DFT results

Crystal & Space group & Case & Method & Remark & Result & measured \\
\hline
BiBa2RbO5 & No. 71 & - & r2SCAN+D4 & - & volume 19 A^3/atom & - \\
SnIn2Au6 & No. 12 & neutral indium-site vacancy (V_In), 27-atom supercell & HSE06 hybrid DFT & - & density of states N(E) averaged over approximately EF ± 0.4 eV 0.265 states/eV per atom & - \\
MnZnSiO5 & No. 2 & tantalum atom occupying a manganese lattice site (Ta_Mn) (site 1 of 2), substituted fraction x = 1/4 & r2SCAN meta-GGA & not the ground state & substitution energy E_sub -4.0 eV & - \\
TlCdBr3 & Pnma & - & HSE06 hybrid DFT & - & theoretical smallest valence-to-conduction band gap at the same k-point 3.650 eV & - \\
YbH2O2Cl(010) slab & No. 11 & t_film = 5.3 Å & HSE06 hybrid DFT & doubtful; 4f levels left out & theoretical E_gap 5.8 eV & - \\
ZrO2 & C2/m & (001) surface, 13.0 Å film & DFT-LDA & doubtful: it includes the strain energy of another functional's geometry & E_surf 1.5 J/m² & ZrO2 (phase not stated): mean surface energy 0.6 J/m² \\
AlNiSc(10-10) slab & No. 189 & t_film = 17.7 Å & OFR2 & - & work function φ 3.5 eV & - \\
A15 V3Pd & Pm-3n & Na substituting for V, 1 in 24 & r2SCAN+rVV10 & - & substitution energy E_sub 2.9 eV & - \\
ordered Ga0.4Al0.6P0.2As0.8 & No. 44 & - & HSE06 hybrid DFT & - & volume 22 A^3/atom & - \\
Ag4Cu3Ni2 & C2/m & - & EAM (force field) & - & incompressibility 114 GPa & - \\
Zr6PtGe2 & P31m & neutral Zr vacancy (11-fold site), 27-atom cell, from the pure elements & SevenNet-l3i5 (machine-learned potential) & - & formation enthalpy 2.5 eV & - \\
Ni7Pt2FeMn2 & No. 65 & neutral nickel-site vacancy (V_Ni) (next to 2 Fe, 2 Mn and 8 Ni), 24-atom supercell & r2SCAN meta-GGA & - & density of states N(E) averaged over approximately EF ± 0.4 eV 0.602 states/eV per atom; spin polarization near the Fermi level -39.35 %; net μ_spin per cell 31.57 μ_B; maximum local spin moment 3.865 μ_B & - \\